Simulation summary

## monoclinic Sc2V3O8 (C2/m)
Meep, on r2SCAN with the gap of HSE06 results
extinction ratio of the wire grid at 365 nm: 2.4 dB
transmission of the wire grid at 365 nm: 86 %

## Hf5MnZn4 (P4/mmm)
Meep, on r2SCAN results
extinction ratio of the wire grid at 365 nm: 34.4 dB
transmission of the wire grid at 365 nm: 65 %